r2SCAN+rVV10 predicts that polar orthorhombic (Pca21) HfO2 ((001) film at 0% biaxial strain, uniform polarization reversal through the tetragonal structure) has an average relative displacement of anions and cations on polarization reversal of 0.573 angstrom and an effective charge of an anion over its travel of -1.95 e.
PBEsol on rescaled r2SCAN geometries (VASP) predicts that H interstitial at the (111) intrinsic stacking fault in indium arsenide [No. 216] (net charge +1, measured from its minimum-energy bulk position on whichever side of the polar fault is lower in energy) (remark: not checked against measurements; uncertain by about 0.005 eV from the potential step across the fault) has an E_site (2.0 Å from the fault midplane toward the cation face, neighbors: 1 As) of -0.040 eV.